Computed values

Compound  System  Method  Remark  Shortest bond from adsorbate N to surface Ta [Å]  Largest change in C-N bond length on adsorption [Å]
NMe3 adsorbed on bare θ-TaN(0001), ending in Ta  coverage 1.12 per nm², intact  r2SCAN+rVV10  the surface is metastable, as it has a lower form  2.41  0.033